Simulation summary

DFT (r2SCAN) predicts that the (100) surface plane of tetragonal HfZrBi (I4mm) (slab thickness = 11.2 Å) has a DOS within ~0.2 eV of EF of 0.874 states/eV per atom.
DFT (r2SCAN) gives monoclinic Y₃Au₄Ga₂ (C2/m) a DOS within ~0.2 eV of EF of 0.474 states/eV per atom.
hybrid DFT (HSE06) predicts that the (110) surface plane of cubic MgAg₂Cu (Fm3̄m) (slab thickness = 4.4 Å) (remark: doubtful) has a DOS within ~0.2 eV of EF of 0.340 states/eV per atom.
r²SCAN+rVV10 gives a freestanding sheet of trigonal MnSeF (P3m1) (number of layers: 1) a DOS within ~0.2 eV of EF of 0.310 states/eV per atom, a spin polarisation near the Fermi level of 99.99 % and a maximum local spin moment of 3.993 μB.
hybrid DFT (HSE06) predicts that the (100) surface plane of tetragonal BaAu₂ (I4₁/amd) (slab thickness = 8.9 Å) has a DOS within ~0.2 eV of EF of 0.382 states/eV per atom.
hybrid DFT (HSE06) gives the (100) surface plane of tetragonal Ti₂Bi (I4/mmm) (slab thickness = 10.2 Å) a DOS within ~0.2 eV of EF of 0.874 states/eV per atom.
DFT (r2SCAN) gives tetragonal ZrTiSi (P4/nmm) a DOS within ~0.2 eV of EF of 0.825 states/eV per atom.
DFT (LDA) predicts that the (001) surface plane of NaCl-type YS (slab thickness = 13.6 Å) has a DOS within ~0.2 eV of EF of 0.399 states/eV per atom.